First-principles data

compound & symmetry & method & bulk modulus calculated with the HSE06 hybrid functional [GPa] & elastic shear modulus μ at the HSE06 level [GPa] & Young's modulus E from the HSE06 hybrid functional [GPa] \\
\hline
Zn2SnSiAs4 & I-4 & DFT-HSE06 & 68 & 40 & 101 \\
AlBaSi5O2N7 & P1 & DFT-HSE06 & 163.2 & 92 & 231 \\